DFT results

We ran PET-OMat-S (machine-learned potential) on TiZr2HfSe8 (C2/m) (remark: doubtful: it includes the strain energy of another functional's geometry) and found that its E_f is -1.27 eV atom⁻¹.
When Hg8SeTe7 (P-42m) is calculated with r2SCAN meta-GGA, the E_f is -0.20 eV atom⁻¹.
When FeSi2 (Cmce) is calculated with DFT-LDA (remark: doubtful: it includes the strain energy of another functional's geometry), the E_f is -0.60 eV atom⁻¹. As measured, FeSi2 (Cmce) has a formation enthalpy of -19.4 kcal/mol (β-lebeauite, 298 K).
We ran r2SCAN-L on Ni4WNb3Ge4 (Pm) (remark: doubtful: it includes the strain energy of another functional's geometry) and found that its E_f is -0.35 eV atom⁻¹.
When VNbRb2O2I8 (P-1) is calculated with DFT-LDA (remark: doubtful: it includes the strain energy of another functional's geometry), the E_f is -1.60 eV atom⁻¹.
We ran r2SCAN meta-GGA on Rh5La2B4 (Fmmm) and found that its E_f is -0.77 eV atom⁻¹.
When AuRh2Y2 (P4/mbm) is calculated with OFR2 (remark: doubtful: it includes the strain energy of another functional's geometry), the E_f is -0.77 eV atom⁻¹.
When Al2FeTa6 (P-62m) is calculated with MS-B86bl, the E_f is -0.13 eV atom⁻¹.
We ran SevenNet-0 (machine-learned potential) on BaMg3 (P63/mmc) and found that its E_f is -0.04 eV atom⁻¹.
When Ta2La3N6 (I4/mmm) is calculated with HSE06 hybrid DFT (remark: doubtful: it includes the strain energy of another functional's geometry), the E_f is -1.50 eV atom⁻¹.
When Zr5Te6 (P-3m1) is calculated with r2SCAN+SOC (remark: doubtful: it includes the strain energy of another functional's geometry), the E_f is -1.03 eV atom⁻¹.
We ran DFT (PBEsol) on Ni4CaBaGe2 (P-6m2) and found that its E_f is -0.43 eV atom⁻¹.